First-principles data

## hexagonal tungsten disulfide (0001)/tetragonal barium titanate (100)
r2SCAN+rVV10 results
interface separation energy: 0.489 J m-2
shortest nearest-neighbour distance across the interface: 2.85 Å
interface dipole barrier: -0.321 eV

## tetragonal hafnium germanate (001) with a monoclinic zinc metasilicate (110) overlayer
r2SCAN+rVV10 with HSE06 band edges results
valence band offset of ZnSiO3 with respect to HfGeO4: -0.182 eV
conduction band offset of ZnSiO3 with respect to HfGeO4: -0.875 eV

## Fm-3m Ag(111) on P63/mmc Na3P(10-10), fit 2
r2SCAN+rVV10 with HSE06 band edges results
remark: this method failed a lab check: a barrier's change between two metals on one substrate
electron injection barrier: 0.265 eV
hole injection barrier: 0.892 eV

## cubic titanium nitride (100)/rhombohedral indium monoselenide (0001), fit 2
r2SCAN+rVV10 results
shortest nearest-neighbour distance across the interface: 3.04 Å
interface dipole barrier: -1.22 eV

## Fm-3m Al(100) on C2/m MgMoO4(110)
r2SCAN+rVV10 results
shortest nearest-neighbour distance across the interface: 1.91 Å
interface dipole barrier: 1.02 eV

## tetragonal Ti4O5(001)/cubic barium stannate (100)
r2SCAN+rVV10 results
remark: this method failed a lab check: work of separation
interface separation energy: 2.72 J m-2

## orthorhombic lanthanum borate (011) with an orthorhombic NdRhO3(011) overlayer
r2SCAN+rVV10 with HSE06 band edges results
remark: 4f levels left out
valence band offset of NdRhO3 with respect to LaBO3: 2.42 eV
conduction band offset of NdRhO3 with respect to LaBO3: -2.05 eV

## Pcca BiGaO3(001) on Cmcm Ta3N5(110)
r2SCAN+rVV10 results
interface separation energy: 1.57 J m-2
shortest nearest-neighbour distance across the interface: 1.94 Å
interface dipole barrier: 0.187 eV

## cubic silicon(100) with a tetragonal actinium oxychloride (001) overlayer
r2SCAN+rVV10 with HSE06 band edges results
valence band offset of AcOCl with respect to Si: -3.13 eV
conduction band offset of AcOCl with respect to Si: 1.45 eV

## hexagonal Pd2Ge(10-11)/cubic copper(111), fit 3
r2SCAN+rVV10 results
interface separation energy: 2.55 J m-2
shortest nearest-neighbour distance across the interface: 2.42 Å
CPD: -0.351 eV

## Im-3m V(110) on Pm-3m BaZrO3(110), fit 2
r2SCAN+rVV10 results
remark: this method failed a lab check: work of separation
interface separation energy: 2.32 J m-2

## Fm-3m NaCl(100) on Pm-3m KMgF3(100)
r2SCAN+rVV10 with HSE06 band edges results
valence band offset of NaCl with respect to KMgF3: 2.21 eV
conduction band offset of NaCl with respect to KMgF3: -0.906 eV